{"formula": "(0 0 1)-oriented anticotunnite lithium oxide surface", "case": "t_film = 14.6 Å", "xc": "r2SCAN", "calculated minimum direct band gap [eV]": 3.128}
{"formula": "(1 0 0)-oriented LiSbS surface", "sg": "P2_1/m", "case": "t_film = 8.8 Å", "xc": "LDA", "calculated E_gap [eV]": 0.63}
{"formula": "Y-Ni-Al-Tl compound YNi3AlTl", "sg": "Imma", "xc": "PBEsol", "electronic density of states near the Fermi level (within about 0.4 eV) [states/eV per atom]": 0.808, "ΔE_mix vs. Cmmm YNi3Al2 and Cmmm YNi3Tl2 [meV atom⁻¹]": 5.035}
{"formula": "TlHBr2", "sg": "I4/mcm", "xc": "HSE06", "volume per atom [Å3/atom]": 29.5}
{"formula": "hafnium zirconium niobium sulfide Hf2ZrNbS8", "sg": "P-3m1", "case": "Se substitutional on S (SeS) (site 1 of 4), 1 in every 24 substituted", "xc": "r²SCAN+D3(BJ)", "a-axis length [Å]": 3.585, "unit-cell parameter c [Å]": 23.52, "mean dopant–neighbour distance over the 3 closest atoms [Å]": 2.653, "ΔV/V (per-atom volumes) [%]": 0.553}
{"formula": "zirconium antimonide Zr2Sb", "sg": "I4/mmm", "case": "neutral Sb vacancy (VSb), zirconium-rich, 30 atoms/cell", "xc": "r2SCAN", "ΔEf [eV]": 2.43}
{"formula": "bismuth orthosilicate (Bi4Si3O12)", "sg": "I-43d", "xc": "r2SCAN", "E_f [eV atom⁻¹]": -2.21}
{"formula": "MoW2FeS4", "sg": "P-1", "xc": "MACE-MPA-0 (machine-learned potential)", "E_f [eV atom⁻¹]": -0.40}
{"formula": "LiCa2NSe", "sg": "P4/mmm", "case": "neutral Li-on-Ca antisite, 40-atom cell", "xc": "r2SCAN", "remark": "doubtful: the moment doesn't fit the electron count, so bands are partly filled on this k-mesh", "total spin magnetic moment of the cell [μ_B]": 0.505, "highest spin magnetic moment among all atomic sites [μ_B]": 0.096}
{"formula": "La-Pd-Ni compound La4PdNi", "sg": "P4/mcc", "case": "neutral La self-interstitial (La_i), 24-atom host supercell", "xc": "HSE06", "electronic density of states near the Fermi level (within about 0.4 eV) [states/eV per atom]": 0.856}
{"formula": "strontium metasilicate (SrSiO3)", "sg": "Pna2_1", "xc": "HSE06", "E_f [eV atom⁻¹]": -3.08, "experimental value": "SrSiO3 (C2/c): formation enthalpy = -389.8 kcal/mol (298 K)"}
{"formula": "NiAu5In4", "sg": "C2/m", "xc": "MACE-MPA-0 (machine-learned potential)", "remark": "without LO-TO splitting", "highest-frequency Γ mode without LO–TO splitting [cm-1]": 179}
{"formula": "V-Fe-Al compound V2Fe3Al", "case": "thin (101)-oriented layer, ~11 Å thick ({310} of the parent cubic lattice), outermost Fe replaced by Co", "xc": "PBEsol", "electronic density of states near the Fermi level (within about 0.2 eV) [states/eV per atom]": 0.832, "spin polarization near the Fermi level [%]": -1.60, "highest spin magnetic moment among all atomic sites [μ_B]": 0.679}
{"formula": "Rh2In2Sn", "sg": "P-3m1", "xc": "PBEsol", "minimum optical phonon frequency ω_min at the Γ point (imaginary modes negative) [cm-1]": 109.6}
{"formula": "strontium zinc silicate (Sr2ZnSi2O7)", "sg": "P-42_1m", "case": "Mg substitutional on Zn (MgZn), 1 in every 4 substituted", "xc": "HSE03", "calculated largest gap near EF [eV]": 5.648, "calculated HOMO-LUMO gap [eV]": 5.648}
{"formula": "Fe-Co-Ni compound Fe5Co4Ni", "sg": "P4/m", "case": "neutral Fe vacancy (VFe) (next to 8 Co), 30-atom host supercell", "xc": "r2SCAN", "electronic density of states near the Fermi level (within about 0.4 eV) [states/eV per atom]": 0.547, "spin polarization near the Fermi level [%]": -54.23, "total spin magnetic moment of the cell [μ_B]": 64.55, "highest spin magnetic moment among all atomic sites [μ_B]": 2.999}
{"formula": "Rh2Pd3", "sg": "R-3m", "case": "(0001) surface, 11.1 Å film", "xc": "PBEsol", "electronic density of states near the Fermi level (within about 0.2 eV) [states/eV per atom]": 2.307}
{"formula": "niobium cobalt phosphide NbCoP", "sg": "Pnma", "case": "(0 1 0) face, t_film = 5.4 Å", "xc": "vdW-DF-cx", "electronic density of states near the Fermi level (within about 0.2 eV) [states/eV per atom]": 1.015}
{"formula": "potassium manganese fluoride KMnF6", "sg": "R-3m", "xc": "HSE06", "net spin moment [μ_B/atom]": 0.25}
{"formula": "Ga4Al3P4As3", "sg": "R3m", "case": "neutral Al vacancy (site 1 of 3), 42-atom cell, from the pure elements", "xc": "PBEsol", "remark": "doubtful: it relaxed to a cell whose proportions differ from the given one's by over 8%", "ΔEf [eV]": 4.89}
{"formula": "indium chromium sulfide InCrS3", "sg": "Cmc2_1", "xc": "HSE12s", "directionally averaged hole effective mass (harmonic mean) [mₑ]": 0.578, "highest spin magnetic moment among all atomic sites [μ_B]": 3.061}
{"formula": "(1 0 0)-oriented InAl2NP2 surface", "sg": "I-4m2", "case": "t_film = 3.7 Å", "xc": "PBEsol", "E_surf [J/m2]": 0.72}
{"formula": "Hf3AlP", "sg": "Cmcm", "xc": "r2SCAN", "E_f [eV atom⁻¹]": -0.71}
{"formula": "La-Pd compound LaPd7", "sg": "Fm-3m", "case": "neutral Pd on the La site (PdLa), palladium-rich, 32 atoms/cell", "xc": "BEEF-vdW", "remark": "doubtful: it includes the strain energy of another functional's geometry", "ΔEf [eV]": 0.20}